compound, space group, case, theory, remark, highest zone-center phonon [cm-1]
rhombohedral In2AlGaO6 (indium aluminum gallium oxide), R3, -, MACE-MPA-0 (machine-learned potential), without LO-TO splitting, 628
cubic Cs3Sb (cesium antimonide), Fm-3m, at 2 gigapascals, LDA, without LO-TO splitting, 97
SnSb2Te4, -, "sheet, +0.8% biaxial strain in its plane", PET-OMat-S (machine-learned potential), without LO-TO splitting, 156
rhombohedral Al5P3As2, R3m, uniaxially strained by +2% along [0001], PBE, without LO-TO splitting, 436
trigonal CdZn2Te3 (cadmium zinc telluride), P3m1, uniaxially strained by +2% along [1-100], PBE, without LO-TO splitting, 176
Ba2AlTaO6, P4/mmm, -, LDA, without LO-TO splitting, 717
rhombohedral ZrVN2 (zirconium vanadium nitride), R-3m, -, PET-OMAD-S (machine-learned potential), without LO-TO splitting, 586
tetragonal ScLuAl2O6 (scandium lutetium aluminum oxide), I-42m, -, PBE, without LO-TO splitting, 831